{"formula": "hydroxylated α-Al2O3(0001) (15.3 bridging OH/nm²)", "case": "C atom (in a molecule with no bond to the surface; bonded to 3 H and N; one of 4 alike) of intact adsorbed W(NtBu)2(NMe2)2, coverage = 0.73/nm2", "xc": "r2SCAN on r2SCAN+rVV10 geometries", "Bader charge on C in the ground state [e]": 0.32, "Bader charge of C with the core hole (hole charge included) [e]": -0.75, "Bader electrons gained by the adsorbate upon core-hole creation (overestimates the charge transfer)": 0.06, "spread of initial-state C 1s binding-energy shifts over like sites (maximum minus minimum) [eV]": 0.22}
{"formula": "amorphous HfO2 surface with F at an areal density of 6.7 atoms/nm²", "case": "F atom (bonded to C; one of 6 alike) of intact adsorbed hexafluoroacetylacetone (enol), coverage = 0.84/nm2", "xc": "HSE06 ΔSCF on r2SCAN+rVV10 geometries", "remark": "its lab check passed, but had no case like this; one small patch, and a learned potential made the glass; the surface is metastable, as it has a lower form; a bond of the surface opens", "F 1s binding energy (referenced to the vacuum level of the adsorbate-free surface, calibrated to one measured line) [eV]": 693.60}
{"formula": "rutile GeO2 (P42/mnm) with W on 2.08% of the Ge sites (7.5×10²⁰ cm⁻³)", "case": "periodic array of neutral dopants, at the undoped r2SCAN lattice, site symmetry mmm", "xc": "DFT (r2SCAN)", "remark": "not checked against measurements; another form is close in energy, and other methods may prefer it", "average bond length around W [Å]": 1.986, "minimum nearest-neighbor bond length d_min of W [Å]": 1.966, "maximum nearest-neighbour distance of W [Å]": 1.996, "displacement Δr of W relative to the host lattice site [Å]": 0.00, "magnetic moment per dopant atom [μ_B]": 1.93, "mean NN distance dNN of the replaced atom (undoped host) [Å]": 1.888}
{"formula": "wurtzite AlN", "sg": "No. 186", "case": "Ca_Al–V_N, μ_tot(q = +1) = 1 μB, μ_tot(q = 0) = 0 μB", "xc": "hybrid DFT (HSE06)", "remark": "such values missed their lab check", "emission FWHM at 0 K for electron capture in charge state +1 [eV]": 0.51}
{"formula": "SiO2(101) (α-cristobalite, 4.9 single silanols/nm²)", "case": "reaction O-Si(SiCl3)Cl2* + H2 → O-SiH(SiCl3)Cl* + HCl (co-reactant's ligand exchange; following O-H* + Si2Cl6 → O-Si(SiCl3)Cl2* + HCl; the grafted Si is bonded to one O of the surface; SiCl3 = trichlorosilyl), simulation cell of area 1.63 nm²", "xc": "r2SCAN+rVV10", "ε_HOMO of the product slab relative to the vacuum level after removal of any volatile product [eV]": -7.43, "energy of the slab's lowest unoccupied state relative to the vacuum level after reaction and removal of any gas-phase product [eV]": -1.70, "net change over the step in the simulation cell's out-of-plane dipole (positive outwards, initial surface to final surface, any gas-phase product removed) [e Å]": 0.04}
{"formula": "MgO", "sg": "Fm-3m", "case": "vacancy of O, net spin 0 μB at charge +2 and 1 μB at charge +1", "xc": "DFT (r2SCAN)", "remark": "such energies were too low in their lab check", "vertical luminescence energy for conduction-band electron capture, initial defect charge +2 [eV]": 2.70, "vertical excitation energy from the defect level to the CBM, initial charge state +1 [eV]": 5.10, "vertical emission energy for radiative capture of a hole by the defect in charge state +1 [eV]": 0.59, "vertical optical transition energy for hole ionization at q = +2 [eV]": 2.99}
{"formula": "amorphous In-Ga-O with In:Ga = 1:5", "case": "O atom (of a hydroxyl; neighbours Ga at 1.86 Å (which has 4 O), In at 2.11 Å (6 O); H at 0.986 Å; 0.99 Å from the defect) at interstitial H (charge -1; as a hydroxyl; nearest metals Ga at 2.2 Å, Ga at 2.4 Å, In at 2.7 Å, In at 3.0 Å and Ga at 3.2 Å)", "xc": "HSE06 on r2SCAN geometries", "remark": "such values missed their lab check; a learned potential made the glass; metals trap two of the electrons, and in HSE06 such forms are almost never as stable as charge +1; includes a lasting rearrangement of the glass", "¹⁷O quadrupole coupling constant (C_Q) [MHz]": 5.92, "electric-field-gradient (EFG) asymmetry η": 0.49}
{"formula": "monoclinic ZrO2", "sg": "No. 14", "case": "Ag_Zr center, charge -2, spin 1/2, about C1 symmetry, nucleus: O with 3 Zr at 2.15 to 2.23 Å and 1 Ag at 2.21 Å, 2.21 Å from the atom with the most spin", "xc": "r2SCAN on HSE06 geometries", "oxygen-17 quadrupole coupling constant (QCC) [MHz]": -2.05, "Voronoi spin population of the atom [electrons]": 0.126}
{"formula": "bare Si(100) surface, p(2×2) buckled-dimer reconstruction", "case": "reaction SiH2I2 → SiH2I* + I* (dissociative adsorption), simulation cell of area 1.18 nm²", "xc": "HSE06-D3(BJ)//r2SCAN+rVV10", "remark": "its k-points omit Γ, so the gap may be too wide", "calculated thin-slab Eg including surface states prior to reaction [eV]": 0.80, "E_HOMO (slab, vs. vacuum, before reaction) [eV]": -5.50, "position of the initial slab's lowest empty electronic state relative to E_vac [eV]": -4.70, "calculated gap between the highest occupied and lowest unoccupied levels of the thin slab bearing the adsorbed products (surface states included) [eV]": 1.07}
{"formula": "cubic ordered Mg0.75Cd0.25Te", "sg": "No. 215", "case": "Ru_Cd center, chemically ordered alloy, elemental reservoirs (Δμi = 0 for all species)", "xc": "rev-vdW-DF2 with HSE06 band edges", "remark": "not checked against measurements", "midgap formation energy [eV]": 3.64, "q minimizing the formation energy E_f(q) at EF = Eg/2 above the VBM [e]": 0.00}
{"formula": "cubic Co", "sg": "No. 225", "case": "freestanding [111]-oriented nanowire, 0.47 nm in diameter,, periodic cell containing 10 atoms", "xc": "DFT (PBEsol)", "remark": "this method missed its lab check on elements' work functions; partly reconstructed from the ideal cut", "electron work function [eV]": 4.27}
{"formula": "cubic Y2O3", "sg": "Ia-3", "case": "Sb on Y's site, on the Y site with 6 O neighbours at a mean 2.28 Å, net spin 0 μB at charge -2 and 1 μB at charge -3", "xc": "HISS", "remark": "it has rearranged away from the named sites; one charge is never the lowest (negative U); one vibration describes it poorly; the host also self-traps holes; such values missed their lab check", "emission FWHM at 0 K for hole capture in charge state -3 [eV]": 0.44}
{"formula": "thermal atomic layer deposition of iridium on the Ir(100) surface from Ir(EtCp)(chd) followed by HCOOH", "case": "doses: 10 Pa for 2 s then 100 Pa for 10 s, with 5 s purges, chd: 1,3-cyclohexadiene", "xc": "a mean-field microkinetic model on rev-vdW-DF2 (worse than guessing on published processes)", "remark": "this model missed its lab check; the model has no sink for the precursor's carbon, so any that stays limits growth; self-limited growth, with solid C favoured", "net Ir deposition per ALD cycle at 300 °C [atoms/nm²]": 0.38, "net Ir deposition per ALD cycle at 400 °C [atoms/nm²]": 0.90}
{"formula": "cubic C", "sg": "No. 227", "case": "S_C–H_i, charge +1, C3v symmetry, local vibrational mode: the highest of 2, mainly a stretch of S-H", "xc": "HSE06 at r2SCAN's lattice", "harmonic wavenumber [1/cm]": 3184}
{"formula": "gas-phase dissociative electron attachment e⁻ + Mo(EtCp)H2 → MoH2⁻ + EtCp", "xc": "CCSD(T)//ωB97X-D3(BJ)", "remark": "not checked against measurements", "thermochemical threshold at 0 K [eV]": 2.55}
{"formula": "OH⁻-induced Si–Si cleavage of SiF3-SiH2SiH3 in water (cluster model for Si)", "case": "associative attack at 1 molar etchant, with 3 more water molecules included explicitly", "xc": "ωB97M-V/SMD//B3LYP-D4", "remark": "this method missed its lab check", "free energy of activation ΔG_act (25 °C, max. rise from reactants or any prior minimum) [kJ mol⁻¹]": 61.6, "log10 of the Eyring rate constant per bond (s⁻¹) at 25 °C and 1 M etchant": 2.0}
{"formula": "InGaZnO4 in the amorphous phase", "case": "O atom (bonded to 3 In and 1 Zn; 3.48 Å from the defect) at an O vacancy with one H 3.5 Å away (charge -1; as H on metal; the missing O was bonded to 3 In and 1 Ga; the metals nearest to the vacant site are In at 1.6 Å, In at 1.8 Å, In at 2.2 Å, Zn at 3.5 Å and Ga at 3.6 Å)", "xc": "HSE06 on r2SCAN geometries", "remark": "such values missed their lab check; a learned potential made the glass; metals trap two of the electrons, and in HSE06 such forms are almost never as stable as charge +1", "¹⁷O quadrupole coupling constant (C_Q) [MHz]": 1.98}
{"formula": "polar orthorhombic (Pca21) ZrO2 with Nd on 6.25% of the cation sites and compensating vacancies on 1.56% of the O sites", "case": "uniform switching through the tetragonal structure, (001) film, ε_biax = +2%, one quasirandom Zr30Nd2O63 cell", "xc": "DFT (r2SCAN)", "remark": "not checked against measurements; the tetragonal structure is distorted", "energy of the switched state referenced to the as-built state, dopants staying on the same sites [meV per formula unit]": 24.7, "half the switched polarization along c [μC/cm2]": 35.8}
{"formula": "O interstitial near the SiO2/4H-SiC(11-20) interface", "case": "a-SiO2, 1.0 Å from interface 2, bonding 2 Si (charge +2) / 2 Si (charge -2), EF = Ev of 4H-SiC, vs. the O2 molecule", "xc": "HISS", "remark": "one site in one model; its rebonding leaves an atom further out short of a bond; not checked against measurements", "ΔHf (q = -1) [eV]": 2.46, "ΔHf (q = -2) [eV]": 4.74}
{"formula": "beta-Ga2O3", "sg": "No. 12", "case": "Sb_Ga center, Ga site in a shell of 6 O, mean radius 2.00 Å, charge states +1 and 0 with net moments of 1 μB and 0 μB respectively", "xc": "DD-r2SCAN", "remark": "one charge is never the lowest (negative U); such barriers missed their lab check, and real ones can be far lower", "Marcus barrier height for electron trapping at the defect with charge +1 [eV]": 0.01}
{"formula": "Pd in fcc Rh at the Σ = 11 symmetric tilt boundary, GB plane (113), rotation axis [1-10]", "case": "Rh substitutional site, 1.3 Å off the boundary plane, 1 solute/0.84 nm²", "xc": "DFT (r2SCAN)", "remark": "this method missed its lab check", "segregation energy ΔE_seg from a bulk Rh substitutional site (negative if bound) [eV]": -0.07}
{"formula": "beta-Si3N4", "sg": "P63/m", "case": "Ge on Si's site next to Si on N's site, charge +2, spin 1/2, on the N site with 3 Si at a mean 1.74 Å, about Cs symmetry, nucleus: Ge with 5 N at 2.50 to 2.87 Å and 3 Si at 2.50 to 2.83 Å, part of the defect and with the most spin", "xc": "DD-PBE0 on HSE06 geometries", "remark": "the isotropic part lacks core polarization", "isotropic hyperfine coupling A_iso of the ⁷³Ge nucleus [MHz]": 22.9, "⁷³Ge dipolar hyperfine constant T (A∥ = a_iso + 2T) [MHz]": -20.7}
{"formula": "fluorine-doped In2O3 (Ia-3) containing 4.8×10²⁰ cm⁻³ of substitutional F_O (1.04% of that sublattice)", "case": "neutral dopants arranged periodically, fixed undoped r2SCAN cell, without spin-orbit interaction", "xc": "LAK on r2SCAN geometries", "remark": "the same calculation in HSE06 missed its lab check", "EF relative to the VB edge [eV]": 2.701, "increase in the optical gap ΔEg,opt [eV]": 0.792, "optical (conductivity) effective mass of electrons [m_0]": 0.336, "Drude plasma frequency [eV]": 1.40}
{"formula": "SiC", "sg": "P63mc", "case": "S on C's site at the C core of the basal 90° Shockley partial, 4H polytype, Burgers vector 1/3⟨1-100⟩, line along ⟨11-20⟩, glide plane (0001), core structure: glide set, with the single-period reconstruction, one defect per 12.3 Å of line", "xc": "DFT (r2SCAN)", "remark": "this method missed its lab check in Si; the clean core has a lower form, which was corrected for", "defect–dislocation binding energy at EF = EV + 0.51 eV, positive for attraction [eV]": 1.01, "defect–dislocation binding energy at EF = EV + 2.07 eV, positive for attraction [eV]": 3.16}
{"formula": "gas-phase ligand exchange Cu(acac)2 + Al(CH3)3 → Cu(acac)(CH3) + Al(acac)(CH3)2", "case": "acac: acetylacetonate", "xc": "transition-state theory with Eckart tunneling on ωB97M-V//ωB97X-D3(BJ)", "remark": "not checked against measurements; overstated, as the saddle lies below the reactants", "log10 P_rxn (per collision, T = 100 °C, high-pressure limit)": -6.0, "log10 P_rxn (per collision, T = 200 °C, high-pressure limit)": -6.1, "log10 P_rxn (per collision, T = 300 °C, high-pressure limit)": -6.1, "log10 P_rxn (per collision, T = 400 °C, high-pressure limit)": -6.1}
{"formula": "clean GaN(10-10) surface", "case": "etch step *GaBr + HBr(g) → *GaBr-Br + H (on 1 N), where Br is shared with Ga (HBr splitting its H-Br bond; once the site has reacted with 1 HBr), in-plane cell area of 0.99 nm²", "xc": "HSE06-D3(BJ)//r2SCAN+rVV10", "calculated Eg of the thin slab before reaction, surface states included [eV]": 2.90, "HOMO level of the slab before the etch step (E_vac = 0) [eV]": -6.81, "lowest unoccupied orbital energy of the initial slab on the absolute vacuum scale [eV]": -3.91}
{"formula": "Zn_Si near the a-SiO2/a-InGaZnO4 interface", "case": "5.3 Å deep in the a-SiO2 layer measured from interface 1, bonded to 4 O", "xc": "DFT (r2SCAN)", "remark": "one site in one model; a metastable level in HSE06; involves a charge at which the stack's own anions bond to each other; the same calculation in HSE06 missed its lab check", "thermodynamic charge-state transition energy (0/-1) measured from the valence band top of amorphous InGaZnO4 [eV]": 1.15}
{"formula": "amorphous InGaZnO_x (In/Ga/Zn molar ratio 2/1/3)", "case": "nearest metal to an H on metal at an O vacancy holding one H (charge -1; with two electrons trapped on metals)", "xc": "r2SCAN ΔSCF", "remark": "not checked against measurements; a learned potential made the glass; without the cell's charged background, about 0.2 eV higher per unit of positive charge; most sites may ionize in a larger cell; some sites aren't minima in HSE06; some sites include a lasting rearrangement of the glass; most sites are probably less stable than at charge +1", "average Ga 2p chemical shift at 4 gallium sites from the mean gallium binding energy in the defect-free film [eV]": -0.04, "minimum Ga 2p core-level shift (CLS) across 4 Ga sites, referenced to the mean Ga binding energy in the defect-free film [eV]": -0.22, "ΔBE(Ga 2p) relative to the Ga mean in the defect-free film (max of 4 Ga sites) [eV]": 0.14, "average In 3d chemical shift at 8 indium sites from the mean indium binding energy in the defect-free film [eV]": -0.15, "minimum In 3d core-level shift (CLS) across 8 In sites, referenced to the mean In binding energy in the defect-free film [eV]": -0.91, "ΔBE(In 3d) relative to the In mean in the defect-free film (max of 8 In sites) [eV]": 0.40}